crystal & case & theory & breaking N-O bond distance at the TS [Å] & rigid-slab imaginary frequency at the first-order saddle point, given as a positive number [cm⁻¹] & transition-state net Bader charge of the adsorbate [e] & zero-point energy contribution to the forward activation barrier [eV] \\
\hline
elementary step N₂O* → N₂* + O* on the Ir(111) surface precovered by 2.5 Me-amd nm⁻² & 1.61 nm² cell, Me-amd: N,N'-dimethylacetamidinate & rev-vdW-DF2 & 1.55 & 397 & -0.92 & -0.03 \\
the reaction N2O* → N2* + O* on Mo(110) precovered with 2.3 (EtCp) per nm² & 1.75 nm² cell & rev-vdW-DF2 & 1.68 & 384 & -1.72 & -0.03 \\